formula; symmetry; theory; result; expt.
NiV₂F₁₂; R-3; r²SCAN+U; calculated direct gap E_g^dir 2.55 eV; -
Cu₂ZnSiTe₄; Pc; HSE; calculated direct gap E_g^dir 1.56 eV; Cu2ZnSiTe4 (tetragonal, I-42m): band gap = 1.47 eV
ScHS₂; Cmc2₁; HSE; calculated direct gap E_g^dir 2.84 eV; -
Cr₃TeIBr₆; P3m1; HSE; calculated direct gap E_g^dir 2.31 eV; -
CsGaTe2; C2/c; GGA-PBE; calculated direct gap E_g^dir 1.61 eV; -
BaReO₃N; Pnma; HSE; "calculated direct gap E_g^dir 4.80 eV; calculated band gap including spin-orbit coupling 4.77 eV; ρ_calc 6.10 g/cm3; formation energy ΔE_cp relative to the most competing phases 17 meV atom⁻¹"; -
Ba₃Lu₂O₅Cl₂; I4/mmm; HSE06+D3; "calculated direct gap E_g^dir 5.11 eV; ρ_calc 6.68 g/cm3; formation energy ΔE_cp relative to the most competing phases -9 meV atom⁻¹"; -
HfVF8; Cccm; HSE; calculated direct gap E_g^dir 4.04 eV; -
KCr₅S₈; C2/m; r²SCAN; calculated direct gap E_g^dir 1.37 eV; -
Li₅Hg₂As₃Se₁₂; I-4; GGA-PBEsol; calculated direct gap E_g^dir 1.16 eV; -
PdSeO4; C2/c; HSE; calculated direct gap E_g^dir 3.46 eV; -
alphaII-VO(PO₄); -; HSE; calculated direct gap E_g^dir 3.72 eV; -
NaH₂PO₄·H₂O; Pna2₁; r²SCAN; calculated direct gap E_g^dir 5.96 eV; -
perovskite YTiO3; Pnma; r²SCAN; calculated direct gap E_g^dir 0.29 eV; band gap = 1.0 eV (perovskite, Mott insulator)
BeB₆As₃; R-3; HSE; calculated direct gap E_g^dir 1.38 eV; -
BaSO3; P21/m; HSE; "calculated direct gap E_g^dir 5.90 eV; ρ_calc 4.36 g/cm3; formation energy ΔE_cp relative to the most competing phases 92 meV atom⁻¹"; density = 4.44 g/cm³ (monoclinic, 298 K)